Simulation summary

HSE06 run on hcp Al (space group P63/mmc), ε_[0001] = -1.6%, uniaxial finished: lowest optical phonon at the zone centre (negative if imaginary) = 150.9 cm⁻¹
r2SCAN+D3(BJ) run on ZrTa3Si2Ge2Te4 (space group Fmm2) finished: mean distance from Ge to its 8 nearest neighbours = 2.615 Å
r2SCANh+SOC run on ordered MgSe0.75Te0.25 (space group Cm), +1% strain along the [010] axis, no transverse cell relaxation finished: calculated smallest direct gap = 3.034 eV
PBEsol run on W2NbMo5 (space group C2/m) finished: volume = 15.6 Å³ per atom